Q: What does LDA give for Ge₂In₂STe₄ in P3̄m1 (remark: without LO-TO splitting)?
A: The top zone-centre optical mode is 194 cm^-1.

Q: What does r²SCAN give for Ge₃PtSr in I4mm (P = 5 GPa) (remark: without LO-TO splitting)?
A: The top zone-centre optical mode is 249 cm^-1.

Task: estimate the r²SCAN result for P₄Sr in P2₁/c (remark: without LO-TO splitting).
Answer: top zone-centre optical mode 482 cm^-1

Q: What does PBEsol give for Rb2LiIrI6 in P-3m1 (at 2 GPa) (remark: doubtful: two programs disagree under PBEsol; without LO-TO splitting)?
A: The top zone-centre optical mode is 283 cm^-1.

Task: estimate the PBEsol result for Nb₃Rh in Fm3̄m (remark: without LO-TO splitting).
Answer: top zone-centre optical mode 227 cm^-1

Task: estimate the PBEsol result for Al₂NiRuTi₂ in P6̄m2 (remark: without LO-TO splitting).
Answer: top zone-centre optical mode 377 cm^-1

Q: What does rVV10 give for GeS₂ in Ibam (remark: without LO-TO splitting)?
A: The top zone-centre optical mode is 420 cm^-1.

Task: estimate the r²SCAN result for AlGaNP in R3m (P = 4 GPa) (remark: without LO-TO splitting).
Answer: top zone-centre optical mode 705 cm^-1

Task: estimate the r²SCAN result for CInTi₂ in R3m (using the MgTi₂C cell parameters) (remark: without LO-TO splitting).
Answer: top zone-centre optical mode 632 cm^-1

Q: What does PET-OMat-S (machine-learned potential) give for CsF2 in I4/mmm (remark: doubtful: it relaxed to a cell whose proportions differ from the given one's by over 8%; without LO-TO splitting)?
A: The top zone-centre optical mode is 417 cm^-1.

Task: estimate the SevenNet-l3i5 (machine-learned potential) result for Ge₂NiPd₂Ru in P4̄m2 (remark: without LO-TO splitting).
Answer: top zone-centre optical mode 252 cm^-1

Q: What does rVV10 give for HfPt₂Se₈Sn in P2/m (remark: doubtful: differences from other cells or methods may come from unequal k-meshes, smearings or other settings; without LO-TO splitting)?
A: The top zone-centre optical mode is 220 cm^-1.